reaction [CoF$_{2}$(H$_{2}$O)$_{4}$] ⇌ [CoF$_{2}$(OH)(H$_{2}$O)]⁻ + 2 H$_{2}$O + H⁺ in aqueous solution by PBE0-D3(BJ)/SMD//B3LYP-D4 with no outer waters and a literature proton hydration energy (remark: the same calculation in ωB97M-V/SMD missed its lab check; the method's mean absolute error on like measurements is 4.1 log units) → pKa at 25 °C 9.4
the gas-phase dissociation IrO2(OH) → IrO(OH) + O by B2GP-PLYP-D3(BJ)//ωB97X-D3(BJ) (remark: not checked against measurements) → bond dissociation energy at 0 K 4.74 eV
aluminum nitride, H interstitial defect adjacent to a Zn-on-Al substitution, in the q = 0 charge state by r2SCAN (remark: such values missed their lab check, which had only other elements) → initial-state Al 2p binding-energy shift from the perfect crystal (mean over 3 atoms 2.9 Å from the defect's centre) 0.12 eV, initial-state Al 2p binding-energy shift from the perfect crystal (mean over 4 atoms 3.1 Å from the defect's centre) -0.17 eV, initial-state Al 2p binding-energy shift from the perfect crystal (mean over 3 atoms 3.4 Å from the defect's centre) -0.02 eV
GaN (wurtzite), Ca content 16.7% and Hf content 16.7% of cation sites, (0001) film, ε$_{xx}$ = ε$_{yy}$ = -2%, single SQS cell (Ga$_{32}$Ca$_{8}$Hf$_{8}$N$_{48}$), single ferroelectric domain by r²SCAN+rVV10 (remark: this method missed its lab check) → piezoelectric constant d33,f of a clamped film (along its normal) 3.34 pm/V
Si in place of one Rh atom 0.5 Å below the Si-terminated MnP-type RhSi(011) surface, shortest axis b, longest axis c, silicon relaxes out of the lattice site by r²SCAN+rVV10 on rescaled rev-vdW-DF2 geometries (remark: the same calculation in rev-vdW-DF2 missed its lab check on pure metals) → substitution energy (Si taken from solid Si, Rh returned to solid Rh) 2.06 eV
otherwise hydrogen-terminated 4H-SiC(000$\bar{1}$) surface with steps one bilayer high, reaction NH2* → NH* + H* (decomposition of an adsorbed fragment; the group's H moves to a surface Si atom that is two bonds from its site) at two neighbouring atoms of a step's edge (Si-NH2 and bare Si), 2.62 nm² simulation cell by r²SCAN+rVV10 (remark: this method missed its lab check on barriers) → activation barrier 1.74 eV, reverse barrier 0.81 eV
bare Al(111), surface Al atom (bonded to 7 Al, and to Cl and Hf of the adsorbate; 0.3 Å above the adsorbate-free surface's top heavy atom) beside intact adsorbed HfCl4, coverage 0.91 per nm² by PBEsol ΔSCF on r²SCAN+rVV10 geometries (remark: its lab check passed, but had no case like this) → core-level Al 2p3/2 binding energy (from the Fermi level, calibrated to one measured line) 73.12 eV, core-level Al 2p3/2 binding-energy shift (relative to the substrate's own line) 0.48 eV
B2 PdAl [Pm-3m], r2SCAN structure by LAK + Boltzmann transport with a constant mean free path (remark: not checked against measurements) → transverse orbital magnetoresistance Δρ/ρ (averaged over three axes, with field times mean free path at 100 T nm) 0.67 %, transverse orbital magnetoresistance Δρ/ρ (averaged over three axes, with field times mean free path at 1000 T nm) 14 %, longitudinal orbital magnetoresistance Δρ/ρ (averaged over three axes, with field times mean free path at 100 T nm) 0.12 %, longitudinal orbital magnetoresistance Δρ/ρ (averaged over three axes, with field times mean free path at 1000 T nm) 5.5 %
t-phase Hf$_{0.5}$Zr$_{0.5}$O$_{2}$ (P42/nmc) doped with 6.25% Nb (cation-site basis) and 3.12% N (anion-site basis), 0 GPa, Hf$_{15}$Zr$_{15}$Nb$_{2}$O$_{62}$N$_{2}$ quasirandom supercell, single configuration by r²SCAN+rVV10 (remark: not checked against measurements) → mean optical permittivity 5.10
amorphous InGaZnO4 of low density (4.75 g/cm³), O atom (bonded to 2 In and 1 Zn; 3.26 Å from the defect) at interstitial H (charge -1; as H on metal; nearest metals Zn at 1.6 Å, In at 2.5 Å, Zn at 2.7 Å, Zn at 3.0 Å and In at 3.1 Å) by r2SCAN (remark: not checked against measurements; a learned potential made the glass; usually not the lowest form at this charge; includes a lasting rearrangement of the glass; without the cell's charged background, about 0.2 eV higher per unit of positive charge; with the core hole its sign may differ) → initial-state O 1s binding-energy shift (relative to its element's mean in the defect-free film) 0.11 eV, initial-state O 1s binding-energy shift (relative to the same atom without the defect) 0.03 eV
Se-site-doped 2H-MoSe$_{2}$ (P63/mmc) with an atomic ratio As/(Se + As) of 1.56% (5.0×10²⁰ cm⁻³), bulk layered crystal, periodic array of neutral dopants, at the undoped r2SCAN+rVV10 lattice, site symmetry 3m by r²SCAN+rVV10 (remark: not checked against measurements) → mean nearest-neighbor distance of As 2.538 Å, displacement of As from the lattice site 0.02 Å, mean nearest-neighbor distance of the replaced atom in the undoped host 2.530 Å
gaseous GeMe3(NH2)⁺, doublet, cation of: aminotrimethylgermane by ωB97X-D3(BJ) → zero-point energy 3.665 eV
amorphous HfO$_{2}$ film surface with an areal OH density of 6.7/nm², reaction CH3O3S* + H* → MeSO3H at a full inhibitor layer of methanesulfonic acid (bound by MeSO3H + OH* → CH3SO3* + H2O; 4.2 per nm²), 1.19 nm² periodic slab model by transition-state theory on ωB97M-V//r²SCAN+rVV10 (remark: r2SCAN+rVV10 missed its lab check on layers' densities and losses; a higher saddle may lie on the way; one patch of a glass that a learned potential made) → Arrhenius activation energy of the forward reaction (250 °C) 1.40 eV, log10 of the rate constant of the forward reaction in s⁻¹ (250 °C) 0.6
bare C54-TiSi2(001), C atom (bonded to H and 2 C; one of 2 alike) of intact adsorbed HfCp(NMe2)3, coverage 0.64 per nm² by r²SCAN on r²SCAN+rVV10 geometries (remark: the thin slab distorts; the surface is metastable, as it has a lower form; partly dissociated, with a bond stretched by over 18%) → Bader charge of C (ground state) -0.06 e, Bader charge of C (with the core hole, counting its charge) -1.23 e, adsorbate's gain of Bader electrons with the core hole (which overstates the charge transfer) 0.64, range of the initial-state C 1s shifts over the like atoms (highest less lowest) 0.05 eV
clean copper (111) surface, MoCl5 adsorbed, 0.88 nm² periodic slab, gas held at 10 Pa by transition-state theory on rev-vdW-DF2//r²SCAN+rVV10 (remark: this method missed its lab check on desorption) → log10 of the equilibrium fractional coverage by the intact molecule, ignoring reactions (250 °C) 0.0
amorphous 2:1:1 indium-gallium-zinc oxide, O atom (bonded to 2 In and 1 Zn; 2.65 Å from the defect) at interstitial H (charge -1; as H on metal; nearest metals Zn at 1.7 Å, Zn at 1.7 Å, In at 2.5 Å, Ga at 3.0 Å and Zn at 3.2 Å) by r2SCAN (remark: not checked against measurements; a learned potential made the glass; usually not the lowest form at this charge; without the cell's charged background, about 0.2 eV higher per unit of positive charge; with the core hole its sign may differ) → initial-state O 1s binding-energy shift (relative to its element's mean in the defect-free film) -0.34 eV, initial-state O 1s binding-energy shift (relative to the same atom without the defect) -0.19 eV
CH3CO adsorbed on W(110) by rev-vdW-DF2 → shortest bond from adsorbate C to surface W 2.15 Å, shortest bond from adsorbate O to surface W 2.06 Å, C-H bond length within the adsorbate 1.10 Å, C-C bond length within the adsorbate 1.51 Å, C-O bond length within the adsorbate 1.47 Å
Al_Si in δ-Ni$_{2}$Si(100) (Ni termination, depth 3.5 Å), lattice constants ordered b < a < c by BEEF-vdW on rescaled rev-vdW-DF2 geometries (remark: the same calculation in rev-vdW-DF2 missed its lab check on pure metals; the clean slab may be magnetic) → substitution energy (Al taken from solid Al, Si returned to solid Si) 0.08 eV
Al(N(CH$_{3}$)$_{2}$)Cl$_{2}$* → Al(N(CH$_{3}$)$_{2}$)Cl* + Cl* on the Al/Ir-terminated IrAl(110) surface by r²SCAN+rVV10//rev-vdW-DF2 (remark: the same calculation in rev-vdW-DF2 missed its lab check) → activation barrier from the adsorbed reactant 0.34 eV, energy of the transition state relative to the gas-phase reactant -2.48 eV
indium arsenide, F-on-As substitution, each chemical potential set to the energy per atom of the pure element by rev-vdW-DF2 with HSE06 band edges (remark: not checked against measurements) → formation energy with Fermi level in mid gap -1.89 eV, most stable charge with Fermi level in mid gap 0.00 e
amorphous ternary oxide containing indium and zinc in a mole ratio of 5 to 1, O atom (bonded to 4 In at 2.10 to 2.50 Å), pristine, quenched model 1 by r²SCAN with semicore states (remark: such values missed their lab check; a learned potential made the glass) → quadrupole coupling C_Q of ¹⁷O 2.86 MHz
gas-phase dissociation GaMe2(NMe2)⁺ → GaMe(NMe2)⁺ + CH3 by ωB97M-V//ωB97X-D3(BJ) (remark: not checked against measurements) → dissociation energy at 0 K 1.96 eV
wurtzite Al$_{0.75}$Sc$_{0.25}$N containing 8.33 at.% yttrium relative to total cations, biaxially strained (+2%) (0001) film, single Al$_{32}$Sc$_{12}$Y$_{4}$N$_{48}$ SQS, coherent polarization reversal through the layered hexagonal phase by r²SCAN+rVV10 (remark: not checked against measurements) → switching barrier 159.5 meV per formula unit, energy of the reversed state relative to the start, with the dopants left in place 13.6 meV per formula unit
H-covered Si(110), reaction H* + H* → H2(g) (recombinative desorption) at two top atoms that surface each other across a trough (Ge-H and Ge-H), 1.25 nm² simulation cell by transition-state theory on rev-vdW-DF2//r²SCAN+rVV10 (remark: r2SCAN+rVV10 missed its lab check on barriers) → log10 of the rate constant of crossing the barrier in s⁻¹ (400 °C) 2.0, log10 of the rate constant of crossing the barrier in s⁻¹ (600 °C) 4.9, log10 of the rate constant of crossing the barrier in s⁻¹ (800 °C) 6.8, log10 of the rate constant of crossing the barrier in s⁻¹ (1000 °C) 8.0
HfZrO4 [Pc], interstitial O next to interstitial O, polar orthorhombic phase, Hf and Zr in alternate (001) planes, charge 0, on the O site with 2 Zr at 2.04 to 2.16 Å and 1 Hf at 2.13 Å by r2SCAN (remark: such values missed their lab check, which had only other elements; the frozen core may make Hf's shifts 10 to 20% too large) → initial-state Hf 4f binding-energy shift from the perfect crystal (one atom 2.9 Å from the defect's centre) 0.07 eV, initial-state Hf 4f binding-energy shift from the perfect crystal (one atom 3.4 Å from the defect's centre) 0.06 eV
amorphous 3:1:2 indium-gallium-zinc oxide, Ga atom (bonded to 5 O; 2.44 Å from the defect) at interstitial H (charge -1; as a hydroxyl; nearest metals Ga at 2.4 Å, In at 2.6 Å, Zn at 2.7 Å, In at 2.7 Å and In at 2.9 Å) by r2SCAN (remark: not checked against measurements; a learned potential made the glass; metals trap two of the electrons, and in HSE06 such forms are almost never as stable as charge +1; includes a lasting rearrangement of the glass; without the cell's charged background, about 0.2 eV higher per unit of positive charge; with the core hole its sign may differ) → initial-state Ga 1s binding-energy shift (relative to its element's mean in the defect-free film) -0.16 eV, initial-state Ga 1s binding-energy shift (relative to the same atom without the defect) 0.03 eV
diamond-cubic Ge [Fd-3m], Sn on Ge's site, neutral, 1e20 defects/cm³ by PBEsol (partly with r²SCAN force constants) + T-matrix and Boltzmann transport (remark: the same calculation in r2SCAN missed its lab check; the host's gap nearly or wholly closes in this functional) → lattice thermal conductivity at 300 K (with only the defect's mass change) 44.6 W/(m K), lattice thermal conductivity at 300 K (with only the defect's force-constant change) 46.6 W/(m K)
amorphous Ga-Zn oxide (Ga:Zn = 1:5), Zn atom (with a share of the trapped electrons; neighbours O at 1.95, 1.97 and 2.16 Å; nearest metal Zn at 2.55 Å; 1.59 Å from the defect) at an O vacancy (charge 0; the missing O was bonded to 4 Zn; nearest metals Zn at 1.6 Å, Zn at 1.7 Å, Zn at 1.7 Å, Zn at 1.9 Å and Zn at 3.7 Å) by HSE06 ΔSCF on r²SCAN geometries (remark: not checked against measurements; a learned potential made the glass) → core-level Zn 2p binding-energy shift (relative to its element's mean in the defect-free film) 0.26 eV
gas-phase reaction BiCl3 → BiCl2 + Cl by a collision-limit estimate on r²SCAN-D4//PBE0-D3(BJ) (remark: not checked against measurements) → log10 of an upper bound on the high-pressure rate constant in s⁻¹ (200 °C) -16.6, log10 of an upper bound on the high-pressure rate constant in s⁻¹ (300 °C) -10.8, log10 of an upper bound on the high-pressure rate constant in s⁻¹ (400 °C) -6.7
HfMo2 [Fd-3m], (001) top surface, current along [110], single crystal with fully diffuse surfaces by r²SCAN + a Boltzmann size-effect model (remark: not checked against measurements; its bulk resistivity comes from a calculation that missed its lab check) → square-wire resistivity at 295 K (5 nm wide) 32.4 μΩ cm, square-wire resistivity at 295 K (10 nm wide) 22.5 μΩ cm, square-wire resistivity at 295 K (20 nm wide) 17.2 μΩ cm
SiCl$_{3}$F(ads) on CoSi(100) with Co/Si termination by r²SCAN+rVV10//rev-vdW-DF2 (remark: the same calculation in rev-vdW-DF2 missed its lab check; the slab's lower magnetic state isn't used) → adsorption energy (negative if bound) -0.70 eV, formation energy (against HF(g), SiH4(g), HCl(g) and H2(g)) -4.57 eV
an O vacancy in a stack of amorphous HfO2 and amorphous SiO2 between TiN(001) electrodes with 1.7 more O per nm², 6.5 Å from the electrode's outer plane at interface 1 (with the amorphous HfO2), in the amorphous HfO2, at a site bonded to 3 Hf, 8.6×10¹³ per cm² by LAK (remark: one site in one model; not checked against measurements) → formation energy at the electrode's Fermi level (against O2 molecules) 6.89 eV, scavenging energy to move this site's O into the electrode (negative if favourable) (between the electrode's inner atoms) 8.62 eV, scavenging energy to move this site's O into the electrode (negative if favourable) (in a vacancy of N that the electrode already has) 2.40 eV, energy to move this site's O to the nearer interface (negative if favourable) 1.88 eV